We ran HSE06 on a (111) slab of Gd5Y3O12 (space group I212121) (3 O termination above 3 O and 3 O, from the bulk band edges) and found that its ionization potential is 6.67 eV.
When a (210) slab of cubic perovskite KNiF3 (NiF2 termination above KF, from the bulk band edges) is calculated with r²SCAN+U, the ionization potential is 7.07 eV.
When the (10-1) surface of BaSrCa2Te4 (space group P2/m) (ending in Te over SrCa, from the bulk band edges) is calculated with r²SCAN+rVV10, the ionization potential is 4.78 eV.
We ran r2SCAN on the (101) surface of calcium ferrite-type CaAl2O4 (space group Pnma) (ending in O (out of AlO) over half a plane of O, Al (out of AlO) and Ca, from the bulk band edges) and found that its ionization potential is 7.75 eV.
We ran r2SCAN on the (100) surface of Cu3V2O9(O2) (space group C2/m) (ending in 2 O over 4 Cu, from the bulk band edges) and found that its ionization potential is 6.32 eV.
We ran HSE06 on a (010) slab of C8H8BF2LiN2O4 (space group P21/m) (N (out of ON) termination above C, 2 H, C, C, 2 H, 2 H, C, C, 2 H, C, ON, O, C, LiBF2, C, O, ON, C, 2 H, C, C, 2 H, 2 H, C, C, 2 H, C, ON and O, from the bulk band edges) and found that its ionization potential is 8.63 eV.
When a (001) slab of La3Os2O10 (space group C2/m) (O termination above La, from the bulk band edges) is calculated with HSE06, the ionization potential is 4.87 eV.
When a (001) slab of Fe2GeO4 (space group I41/a) (half a layer of Fe2O4 termination above Ge, Fe2O4 and Ge, from the bulk band edges) is calculated with r²SCAN+U, the ionization potential is 6.33 eV.
We ran r²SCAN+rVV10 on a (100) slab of GeAsSe (space group C2/m) (Se termination above As, from the bulk band edges) and found that its ionization potential is 4.98 eV.
When the (110) surface of YCuO3 (space group Pnma) (ending in half a plane of O over half a plane of O and Y, from the bulk band edges) is calculated with r2SCAN, the ionization potential is 6.58 eV.
When SiC (phase not stated) is measured, the ionisation energy is 6.46 eV (p-type; sum of electron affinity and band gap). We ran r2SCAN on a (01-12) slab of 21R-SiC (C termination above Si and C, from the bulk band edges) and found that its ionization potential is 6.13 eV.
We ran r2SCAN on a (110) slab of Zn3MnSe4 (space group I-42m) (ZnMnSe2 termination above Zn2Se2, from the bulk band edges) and found that its ionization potential is 5.72 eV.
When a (0001) slab of LaSeF (space group P63/mmc) (half a layer of Se termination above LaF, from the bulk band edges) is calculated with HSE06, the ionization potential is 7.21 eV.
When the (010) surface of C8H8Br2CoN2S2 (space group C2/c) (ending in 2 Br over 4 H, from the bulk band edges) is calculated with r²SCAN+rVV10, the ionization potential is 6.02 eV.
We ran r2SCAN on a (112) slab of BaC4O4 (space group I4/mcm) (O termination above CO2, from the bulk band edges) and found that its ionization potential is 5.80 eV.
When a (11-22) slab of SrFeRuO6 (space group P312) (O termination above 2 O, from the bulk band edges) is calculated with r²SCAN+U, the ionization potential is 6.04 eV.